DFT results

diamond cubic Si in Fd-3m, S on Si's site next to Sb on Si's site, charge 0, spin 1/2, about C3v symmetry, nucleus: Si with 4 Si at 2.35 to 2.36 Å, 3.86 Å from the atom with the most spin, mean of 3 alike | r2SCAN on HSE06 geometries (remark: the cell is far too small for this state) | atomic spin population (Voronoi partitioning): 0.011 electrons
antipolar orthorhombic (Pbca) ZrO2 with Gd on 12.5% of the cation sites and compensating vacancies on 3.12% of the O sites, clamped to the polar phase's (001) plane at 0% biaxial strain, in its own lowest orientation, one quasi-random Zr28Gd4O62 cell | r²SCAN (remark: not checked against measurements; a more distorted form of the stress-free polar phase is lower) | relative energy with respect to the ferroelectric Pca2_1 film: -11.4 meV per formula unit
Si3N4(0001) (β phase, NH2: 6.0 nm⁻², NH: 6.0 nm⁻²), N atom (in Cl2H3N2Si; bonded to 2 H and N; accepting an H bond from N, donating an H bond to N) of the adsorbed product of the step N-SiCl3* + N2H4 → N-SiCl2(NHNH2)* + HCl (earlier: SiCl4 binds at N-H and loses Cl as HCl), surface coverage 0.67 nm⁻² | r2SCAN ΔSCF on r2SCAN+rVV10 geometries (remark: its lab check passed, but had no case like this; the product may have lower forms) | binding energy E_b of the nitrogen 1s level with respect to the vacuum level of the surface without adsorbates (calibrated to one measured line): 404.49 eV | N 1s core-level shift with respect to the substrate line: 4.07 eV | ΔBE_initial(N 1s) vs. substrate peak: 2.61 eV | final-state term of ΔE_B(N 1s) relative to the substrate peak: 1.46 eV
NH3-assisted water attack on B(OH)F–OSi(OH)3 with B–O bond rupture in the aqueous phase (molecular model of borosilicate glass), microsolvated by 3 extra waters, 1 mol/L etchant, associative route | ωB97M-V/C-PCM//B3LYP-D4 (remark: this method missed its lab check; the change with temperature is unreliable) | log10 of the Eyring rate constant per bond (s⁻¹) at 80 °C and 1 M etchant: 4.3